Computed values

[r2SCAN+rVV10] C2/c Nb2O5(100)/Pnma YScO3(110): work of separation W_sep = 1.84 J m-2, shortest interatomic distance across the interface = 1.98 Å, interface dipole = 2.15 eV
[r2SCAN+rVV10 with HSE06 band edges] P21/m TiS3(10-1) covered by I4/mmm Bi2O2Te(103): Ev(Bi2O2Te) - Ev(TiS3) = 0.583 eV, Ec(Bi2O2Te) - Ec(TiS3) = -0.302 eV
[r2SCAN+rVV10] Fm-3m MgO(100) on Fd-3m ZnAl2O4(100): shortest interatomic distance across the interface = 1.84 Å
[r2SCAN+rVV10] P21/m Nb2Se3(10-1)/P63/mmc Mg(0001), fit 2: work of separation W_sep = 0.787 J m-2, shortest interatomic distance across the interface = 2.61 Å, contact potential difference Φ(Nb2Se3) − Φ(Mg) = 0.993 eV
[r2SCAN+rVV10] Pmmn RuB2(100)/P63/mmc Tb(0001): work of separation W_sep = 4.02 J m-2, shortest interatomic distance across the interface = 2.56 Å, contact potential difference Φ(RuB2) − Φ(Tb) = 1.77 eV
[r2SCAN+D4] BiYTe3 (R3m): bulk modulus K = 27 GPa
[r2SCAN+rVV10] P63/mmc WSe2(0001)/Cmc21 SrBi2Ta2O9(110): work of separation W_sep = 0.380 J m-2, shortest interatomic distance across the interface = 2.82 Å, interface dipole = -0.120 eV
[r2SCAN+rVV10] P63/mmc Nb2AlC(0001)/P4/mmm NbRu(101), fit 4: work of separation W_sep = 4.94 J m-2, shortest interatomic distance across the interface = 2.55 Å, contact potential difference Φ(Nb2AlC) − Φ(NbRu) = 0.362 eV
[r2SCAN] Sc3Cu2CsSe6 (C2/m): shear modulus = 28 GPa, elastic modulus = 70 GPa
[r2SCAN+rVV10] Fm-3m KCl(100)/Fddd Sc2S3(001): work of separation W_sep = 0.467 J m-2, shortest interatomic distance across the interface = 2.59 Å, interface dipole = -1.19 eV
[r2SCAN+rVV10] Pm-3m BaMoO3(110)/P21/c HfO2(10-1), fit 2: shortest interatomic distance across the interface = 1.94 Å, interface dipole = 0.459 eV
[r2SCAN+rVV10 with HSE06 band edges] Pm-3m K3AuO(110) covered by I4/mmm SrO2(001), fit 2: Ev(SrO2) - Ev(K3AuO) = -2.84 eV, Ec(SrO2) - Ec(K3AuO) = 0.457 eV